Simulation summary

## TaSi (P2$_1$3)
PBEsol results
formation enthalpy: -0.52 eV per atom

## MgP$_2$ (Pna2$_1$), Te replacing P (site 2 of 2), 1 in every 16 substituted
PET-MAD-S 1.6 (machine-learned potential) results
ΔE$_{sub}$: 0.89 eV

## ordered GaP$_{0.375}$As$_{0.625}$ (P2), neutral P antisite on the As site (site 2 of 3), supercell size: 32 atoms, reference: pure elements
r2SCAN+rVV10 results
remark: doubtful: it includes the strain energy of another functional's geometry
formation energy: -0.12 eV

## HfSn3S2Se6 (Pm), Cl substituting for S (next to 3 Sn), 1 in 8
SOGGA results
calculated HOMO-LUMO energy gap ΔE$_{HL}$: 0.000 eV

## Cu$_2$ZnSnS$_4$ (I$\bar{4}$), Pd replacing Zn, 1 in every 4 substituted
r2SCAN+rVV10 results
remark: doubtful: the moment doesn't fit the electron count, so bands are partly filled on this k-mesh
total magnetic moment per cell: 0.593 μB
maximum atom-resolved spin moment: 0.185 μB

## CaLa$_2$SbN (P4/mmm)
r2SCAN results
electronic density of states near the Fermi level (within about 0.4 eV): 0.641 states/eV per atom

## BaPbF6 (R-3m)
PBE0-1/3 results
calculated largest gap near E$_F$: 7.347 eV
calculated HOMO-LUMO energy gap ΔE$_{HL}$: 7.347 eV

## ThCl4 (I41/a), (100) surface, 12.9 Å film
HISS results
calculated lowest direct bandgap: 6.277 eV

## ZrNbMo (Imma)
r2SCAN results
lattice parameter a: 5.361 Å
unit cell dimension b: 5.581 Å
lattice constant c: 7.688 Å

## SrCu$_7$O$_{12}$ (Im$\bar{3}$), neutral Cu-site vacancy (4-fold site), periodic cell with 40 atoms
PBEsol+DMFT results
largest paramagnetic-state d-shell local moment at long times: 0.099 μB
largest equal-time local magnetic moment of any d shell: 0.951 μB

## Ru2AuAl3, (110) film, about 11 Å thick (on the ordered crystal's own axes)
HSE06 results
electronic density of states near the Fermi level (within about 0.2 eV): 0.201 states/eV per atom

## ordered In$_{0.2}$Ga$_{0.8}$As$_{0.2}$Sb$_{0.8}$(010) surface (Cm), d$_{slab}$ = 8.6 Å
HISS results
electron affinity (EA): 3.75 eV